1. In₆P₄AsSb in C2, neutral native In interstitial (Inᵢ), 36 atoms per supercell: HSE06 computed energy gap between occupied and unoccupied states 0.000 eV
2. Sn₂Ge₇Si₇ in Pm, P dopant on a Sn site (P_Sn) (next to 3 Ge and 1 Si), substituted fraction x = 1/4: LDA computed energy gap between occupied and unoccupied states 0.000 eV
3. Cd₃Zn₃S₂Se₄ in Pm, neutral H interstitial defect (Hᵢ), 24 atoms per supercell: HSE06 computed energy gap between occupied and unoccupied states 0.000 eV
4. Mg₃Cd₃S₄Te₂ in P3m1: LDA computed energy gap between occupied and unoccupied states 0.000 eV
5. GeSi₃ in Pmm2, Sb dopant on a Ge site (Sb_Ge), substituted fraction x = 1/8: GGA-PBEsol computed energy gap between occupied and unoccupied states 0.000 eV
6. WMoS₃Te in R3m, neutral native Mo interstitial (Moᵢ), 24 atoms per supercell: AK13 computed energy gap between occupied and unoccupied states 0.000 eV
7. Cd₂SnBr₆ in C2/m, neutral Sn-site vacancy (V_Sn), 36 atoms per supercell: HSE06+D3(BJ) computed energy gap between occupied and unoccupied states 1.538 eV
8. InN, Sb dopant on a N site (Sb_N), substituted fraction x = 1/18: HSE06 computed energy gap between occupied and unoccupied states 0.064 eV
9. two-layer pseudowollastonite (CaSiO₃), B dopant on a Si site (B_Si) (site 1 of 2), substituted fraction x = 1/6: GW (G0W0 from HSE06) computed energy gap between occupied and unoccupied states 4.551 eV
10. In₄P₂AsSb in Cm, neutral P on the Sb site (P_Sb) (site 2 of 2), 32 atoms per supercell: LDA (remark: doubtful: the k-points may have missed a band edge, or a crossing of bands) computed energy gap between occupied and unoccupied states 0.048 eV
11. Y₄CSn₂ in I4/mmm, Sb dopant on a Sn site (Sb_Sn), substituted fraction x = 1/10: HSE06 computed energy gap between occupied and unoccupied states 0.000 eV
12. In₅Ga₃Te₂Se₆ in P1, Bi dopant on a Se site (Bi_Se) (site 3 of 6), substituted fraction x = 1/12: optB88-vdW computed energy gap between occupied and unoccupied states 0.000 eV